Simulation summary

Compound  System  Functional  Remark  Core-level Zr 3d5/2 binding-energy shift (relative to the substrate's own line) [eV]
hydroxylated monoclinic ZrO<sub>2</sub> (-111) facet with 4.5 μ-OH groups per nm²  surface Zr atom (bonded to 6 O, and to O of the adsorbate; 1.6 Å below the adsorbate-free surface's top heavy atom) beside intact adsorbed MeCHO, adsorbate coverage of 0.75 per nm²  HSE06 ΔSCF on r²SCAN+rVV10 geometries  its lab check passed, but had no case like this; a bond of the surface opens; less sure for a transition metal in a compound  -0.04